DFT results

Pb7Bi4Se13 in C2/m was studied in revTPSS, where its ΔEf equals -0.5 eV/atom.